First-principles data

When the Te–Te complex (Te(Si)–Te(Si)) in Si (charge 0, atom: Te with 3 Si at 2.57 to 2.58 Å, part of the defect) is calculated with PBEsol ΔSCF on r2SCAN geometries (remark: such values missed their lab check, which had only other elements; one k-point can split like atoms by about 0.3 eV; less sure, as charge may have moved towards the hole), the Te 3d core-level shift with respect to Te_Si in the +2 charge state is -1.32 eV.